compound; symmetry; system; functional; WF [eV]
antiperovskite NiMn₃N; -; (111) surface plane, top layer N, then Mn₃Ni; r2SCAN meta-GGA; 5.26
Sc8CoNi2; C2/m; (100) surface, ending in Sc over Ni, Sc and Sc; r2SCAN meta-GGA; 2.99
NiLuO₃; Imma, no. 74; (010) surface plane, top layer O, then Ni; r2SCAN meta-GGA; 6.45
PdMgLaGe₂; I-4m2, no. 119; (101) surface plane, top layer a half-occupied layer of La, then Pd; r2SCAN meta-GGA; 2.69
ordered Ba₀.₅Ca₀.₅AgSb; P-3m1, no. 164; (0001) surface plane, top layer a half-occupied layer of Ba, then Sb; r2SCAN+rVV10; 1.47
Pt₂Y₅Sb; I4/mcm, no. 140; (110) surface plane, top layer 2 Y, then Pt; r2SCAN meta-GGA; 2.97
RuZr₃O; Cmcm, no. 63; (021) surface plane, top layer a half-occupied layer of Zr, then Zr and Ru; r2SCAN meta-GGA; 3.71
A15 AlNb₃; Pm-3n, no. 223; (110) surface plane, top layer Al, then Nb; r2SCAN meta-GGA; 4.63
Cu3O2; R-3m; (01-12) surface, ending in Cu over O; r2SCAN meta-GGA; 5.67
Y₃SbTe₂; Immm, no. 71; (011) surface plane, top layer a half-occupied layer of Te, then Y and Te; r2SCAN+rVV10; 3.52
Zn₁₀LaSr; Pmmm, no. 47; (010) surface plane, top layer a half-occupied layer of Zn, then LaZn₃; r2SCAN meta-GGA; 3.88
GaIr₂SrSi; P4/nmm, no. 129; (001) surface plane, top layer a half-occupied layer of Sr, then Ir; r2SCAN meta-GGA; 2.61
TlLa₃C; Pm-3m, no. 221; (100) surface plane, top layer La₂C, then LaTl; r2SCAN meta-GGA; 2.80
ThGeSe; I4/mmm, no. 139; (101) surface plane, top layer Ge, then Se; r2SCAN meta-GGA; 4.83
Co₂CaSi₂; I4/mmm, no. 139; (103) surface plane, top layer Co, then Si; r2SCAN meta-GGA; 3.85
ZrNiGa; P-62m; (10-10) surface, ending in ZrNiGa over Ga; r2SCAN meta-GGA; 4.31
Ni₃CoSi₄; Pm, no. 6; (100) surface plane, top layer Si, then 2 Ni; r2SCAN meta-GGA; 4.98
Sc8C3N; R-3m; (0001) surface, ending in 4 Sc over C3N; r2SCAN meta-GGA; 4.29
Hg₂Ca; P6/mmm, no. 191; (0001) surface plane, top layer 2 Hg, then Ca; r2SCAN meta-GGA; 3.99
BiPr₂O₂; I4/mmm, no. 139; (001) surface plane, top layer a half-occupied layer of Bi, then Pr; r2SCAN meta-GGA; 5.27
A15 Nb3Ge; Pm-3n; (110) surface, ending in Nb over Nb and Nb; r2SCAN meta-GGA; 3.60
Ga₃Ti₂; P4/m, no. 83; (100) surface plane, top layer Ga, then Ti; r2SCAN meta-GGA; 4.33
SbTeSe3; P21/m; (10-1) surface, ending in 2 Se over Sb; r2SCAN+rVV10; 4.63
BiAuPd₂; Fm-3m, no. 225; (100) surface plane, top layer 2 Pd, then AuBi; r2SCAN meta-GGA; 4.65